Simulation summary

| formula | case | method | remark | isotropic ¹¹B hyperfine coupling a [MHz] | axial ¹¹B hyperfine coupling b (A∥ = a + 2b) [MHz] |
|---|---|---|---|---|---|
| hexagonal boron nitride | Be$_{B}$-Si$_{B}$ associate, at the measured lattice, charge +1, spin 1/2, about C1 symmetry, nucleus: B with 3 N at 1.42 to 1.46 Å, 1.46 Å from the atom with the most spin | r2SCAN on HSE06 geometries | in a test radical the isotropic part was over 25% off the all-electron value | -17.1 | 2.30 |